Simulation summary

1. Sr2MnZn3Ge4 [P-4m2]: r²SCAN (remark: metallic, and in good metals electrons carry most of the heat) bulk over shear modulus 1.55, longitudinal sound speed 4.56 km/s, transverse sound speed 2.68 km/s, mean sound speed 2.97 km/s, Debye temperature 324 K, minimum lattice thermal conductivity 0.74 W/(m K)